Calculated properties

* ZrSSe/HfSe2 heterobilayer (ZrSSe on top, ordered S-Zr-Se from the bottom) under interlayer sliding from AbC AbC to AbC BcA stacking, sites lettered from the bottom, anions in capitals, strained to a common lattice: rev-vdW-DF2 (remark: not checked against measurements) lattice constant 3.723 Å, change in the electrostatic potential step (vacuum above minus below) -45.1 mV, switchable 2D polarization (half the magnitude of the change in the vertical dipole per area) 0.200 pC/m
* amorphous InZnO_x (In/Zn = 2/1), Zn atom (bonded to 5 O; to 4 O without the defect; 3.13 Å from the defect) at interstitial H (charge -1; as a hydroxyl; nearest metals Zn at 2.4 Å, Zn at 2.6 Å, In at 2.7 Å, In at 2.8 Å and In at 2.8 Å): LAK on r2SCAN geometries (remark: such values missed their lab check; a learned potential made the glass; it may ionize in a larger cell; metals trap two of the electrons, and in HSE06 such forms are almost never as stable as charge +1; the sign means little, as η is near 1) quadrupole coupling C_Q of ⁶⁷Zn -30.2 MHz
* orthorhombic nickel silicide Ni2Si (Pnma), La_Ni, the lowest of the inequivalent sites: r²SCAN (remark: not checked against measurements) solution energy (against bulk La and bulk Ni) 4.64 eV
* amorphous indium magnesium oxide (In:Mg = 5:1 in atomic ratio) with interstitial hydrogen, 145-atom sample no. 1, Fermi level at the conduction band minimum, against ½H2: DD-PBE0 (remark: a learned potential made the glass; not checked against measurements) formation energy at the most stable site (charge +1) -1.12 eV, formation energy at the most stable site (charge -1, counting only the hydride at -1) 0.67 eV, formation energy at the most stable site (charge -1, as a hydroxyl beside two trapped electrons) 0.21 eV
* amorphous In-Ga-Zn oxide (In:Ga:Zn = 5:1:6), Zn atom (bonded to 4 O; 2.71 Å from the defect) at interstitial H (charge -1; as a hydroxyl; nearest metals Zn at 2.5 Å, Zn at 2.6 Å, Ga at 2.6 Å, Zn at 2.7 Å and Zn at 3.0 Å): HSE06 on r2SCAN geometries (remark: such values missed their lab check; a learned potential made the glass; it may ionize in a larger cell; metals trap two of the electrons, and in HSE06 such forms are almost never as stable as charge +1; includes a lasting rearrangement of the glass) quadrupole coupling C_Q of ⁶⁷Zn 38.9 MHz
* gas-phase dissociative electron attachment e⁻ + GeCl2(SMe2) → GeCl2⁻ + Me2S: CCSD(T)//ωB97X-D3(BJ) (remark: not checked against measurements) thermochemical threshold energy at 0 K -0.65 eV
* N_O-F complex near the a-SiO2/a-InGaZnO4 interface, 1.3 Å into the amorphous InGaZnO4 from interface 1: HISS (remark: one site in one model; includes a wider rearrangement of the stack; its depth differs with its charge; not checked against measurements) binding energy (positive if bound) relative to a free F atom (charge 0 before and after) 3.15 eV
* Si(001)/SiO2/HfO2 stack, O atom (bonded to 2 Si at 1.64 to 1.65 Å with an angle of 144°; 3.6 Å from the defect's centre; 2.4 Å into the amorphous SiO2 from the Si/SiO2 interface at the channel's lower face) at an O vacancy (charge 0; 0.2 Å into the Si from the Si/SiO2 interface at the channel's lower face) in a stack: r2SCAN ΔSCF on HSE06 geometries (remark: atoms' shifts narrowly missed their lab check; one small model of the interface) core-level O 1s binding-energy shift (relative to the mean line inside the amorphous SiO2 on the channel's upper face without the defect) 0.10 eV
* 3C-SiC (F-43m), B_C, net spin 1 μB at charge 0 and 0 μB at charge -1: HISS (remark: such values missed their lab check) vertical emission energy if radiative (electron capture at charge 0) 1.32 eV, vertical photoionization energy (electron release from charge -1) 2.31 eV, vertical emission energy if radiative (hole capture at charge -1) 0.45 eV, vertical photoionization energy (hole release from charge 0) 1.44 eV
* the transition state of the gas-phase ligand exchange W(CH3)3F3 + Al(CH3)3 → W(CH3)4F2 + Al(CH3)2F, singlet path, step 2 of 2: ωB97X-D3(BJ) magnitude of the imaginary frequency 96 cm-1, total Hirshfeld charge on the first reactant's atoms -0.13 e
* amorphous indium gallium zinc oxide with an atomic ratio of In:Ga:Zn = 1:1:2, O atom (bonded to 2 In and 2 Zn; 2.81 Å from the defect) at an O vacancy with one H 2.4 Å away (charge -1; as H on metal; the missing O was bonded to 1 In, 1 Ga and 2 Zn; the metals nearest to the vacant site are Zn at 1.5 Å, Zn at 1.6 Å, In at 2.0 Å, Ga at 3.0 Å and Ga at 3.6 Å): HSE06 on r2SCAN geometries (remark: such values missed their lab check; a learned potential made the glass; it may ionize in a larger cell; metals trap two of the electrons, and in HSE06 such forms are almost never as stable as charge +1; includes a lasting rearrangement of the glass) quadrupole coupling C_Q of ¹⁷O 2.53 MHz
* the reaction CH3OH* → CH3* + OH* on Mo(110) precovered with 1.1 PhMe per nm², 1.75 nm² cell: RPBE//rev-vdW-DF2 (remark: not checked against measurements) reaction energy (each species adsorbed separately) -1.58 eV
* ZrO2 in the tetragonal P42/nmc phase, clamped to the polar phase's (101) plane at +3% biaxial strain, in its own lowest orientation: HSE06 on r2SCAN+rVV10 geometries (remark: not checked against measurements; the tetragonal cell is distorted, and is tetragonal only on average) highest filled level relative to the polar Pca21 film's (aligned at the anions) -0.21 eV, lowest empty level relative to the polar Pca21 film's (aligned at the anions) 0.10 eV
* β-Si3N4(0001) with 6.0 NH2 and 6.0 NH per nm², reaction B-N-H* + AlMe3 → B-N-AlMe2* + CH4 (next cycle's ligand exchange; following N-H* + BCl3 → N-BCl2* + HCl and then N-BCl2* + NH3 → N-BCl(NH2)* + HCl and then N-BCl(NH2)* + NH3 → N-B(NH2)2* + HCl; the grafted B is bonded to one NH of the surface), 1.50 nm² cell: r2SCAN+rVV10 zero-point correction to the activation barrier (from the adsorbed state) -0.13 eV, zero-point correction to the transition-state energy (relative to the separated reactants) -0.02 eV, zero-point correction to the adsorption energy before reaction 0.11 eV, zero-point correction to the reaction energy (from the separated reactants to the separated products) 0.06 eV
* Rh(acac)(COD) + SiCl4 → Rh(COD)Cl + SiCl3OC(CH3)(CHC(CH3)(O)) (gas phase), acac: acetylacetonate, cod: 1,5-cyclooctadiene: ωB97X-D3(BJ) Rh-O distance (reacting bond in the first reactant) 2.05 Å, Rh-O Mayer bond order (reacting bond in the first reactant) 0.70, Hirshfeld charge on the Rh in the first reactant 0.34 e, Si-Cl distance (reacting bond in the second reactant) 2.02 Å, Si-Cl Mayer bond order (reacting bond in the second reactant) 1.25, Hirshfeld charge on the Si in the second reactant 0.34 e
* clean ZnO(10-10) (wurtzite), reaction Sn(NMe2)4 → Sn(NMe2)3* + NMe2* (dissociative adsorption), 1.34 nm² cell: r2SCAN+rVV10 zero-point correction to the adsorption energy before reaction 0.04 eV
* amorphous Ga2O3, Ga atom (bonded to 5 O; 2.48 Å from the defect) at interstitial H (charge +1; as a hydroxyl; nearest metals Ga at 2.5 Å, Ga at 2.5 Å, Ga at 2.8 Å, Ga at 2.9 Å and Ga at 3.2 Å): LAK on r2SCAN geometries (remark: such values missed their lab check; a learned potential made the glass; includes a lasting rearrangement of the glass) quadrupole coupling C_Q of ⁷¹Ga -9.6 MHz
* α-cristobalite SiO2(101) surface with 4.9 single silanol groups per nm², surface O atom (bonded to Si, and to V of the adsorbate; 0.4 Å below the adsorbate-free surface's top heavy atom) beside the adsorbed product of the step O-H* + VCl4 → O-VCl3* + HCl, coverage 0.61 per nm²: HSE06 ΔSCF on r2SCAN+rVV10 geometries (remark: its lab check passed, but had no case like this; the product may have lower forms) core-level O 1s binding energy (from the vacuum level of the adsorbate-free surface, calibrated to one measured line) 537.55 eV, core-level O 1s binding-energy shift (relative to the substrate's own line) -0.40 eV
* amorphous InGaZnO4 with 6.9 OH per nm², band of the O-H stretch of OH bonded to Ga and In (one mode per cell) at the reacting site before the step O-H* + MoO2Cl2 → O-MoO2Cl* + HCl, 1.2 nm² cell: PBEsol (remark: such values missed their lab check in r2SCAN+rVV10; one small patch, and a learned potential made the glass) harmonic wavenumber 3670 cm-1
* single Mg atom on free-standing monolayer 1H-MoSe2 with a V_MoSe3 vacancy complex (one Mo and three neighbouring Se, cut from the upper face): HSE06+rVV10 on r2SCAN+rVV10 geometries (remark: not checked against measurements; leaving the opening costs more) barrier to pass through the sheet from where it lands (from above) 0.29 eV, barrier to pass through the sheet from where it lands (from below) 0.10 eV
* clean Ti(0001), Cl atom (bonded to 3 Ti of the surface; one of 2 alike) of reacted HfCl4 (split into Cl2Hf (on Ti) and 2 × Cl (on Ti)), coverage 0.84 per nm²: r2SCAN ΔSCF on r2SCAN+rVV10 geometries (remark: its lab check passed, but had no case like this; other products may be lower) core-level Cl 2p3/2 binding energy (from the Fermi level, calibrated to one measured line) 199.62 eV
* the reaction Zn(C2H5)2* → Zn(C2H5)* + C2H5* on Ru(0001) precovered with 11.8 F per nm², 1.02 nm² cell: RPBE//rev-vdW-DF2 (remark: only an estimate, as no saddle converged; a reactant or product has no intact minimum) energy of the transition state relative to the gas-phase reactant -0.66 eV
* the reaction Cu(Me-amd)* → Cu* + Me-amd* on Al-terminated θ-CuAl2(001) precovered with 6.8 CH3 per nm², 1.46 nm² cell, Me-amd: N,N'-dimethylacetamidinate: harmonic transition-state theory on r2SCAN+rVV10//rev-vdW-DF2 (remark: the same calculation in rev-vdW-DF2 missed its lab check on clean surfaces' barriers; the saddle has no imaginary mode on a rigid slab; the surface itself rearranges; the layer rearranges into a higher form than its reference, and a lower one may exist; may be too fast, as any rise to the separated fragments isn't counted) log10 of the reaction probability per collision from the gas (300 °C, if the layer doesn't block it) 0.0
* the reaction ScCl3* → ScCl2* + Cl* on Al/Sc-terminated Al3Sc(111) precovered with 3.4 CH3CH(CH2)CH3 per nm², 1.16 nm² cell: r2SCAN+rVV10//rev-vdW-DF2 (remark: the same calculation in rev-vdW-DF2 missed its lab check on clean surfaces' barriers; the layer rearranges into a higher form than its reference, and a lower one may exist; the saddle has no imaginary mode on a rigid slab) activation barrier from the adsorbed reactant 0.60 eV